Computed values

Formula  Symmetry  Theory  Remark  Calculated least direct gap [eV]  experiment
Dy2O3  C2/m  DFT (r2SCAN)  4f levels left out  4.75  Dy2O3 (Ia-3): band gap = 4.9 eV
Na2SiB3  R-3m  hybrid DFT (HSE06)  -  1.74  -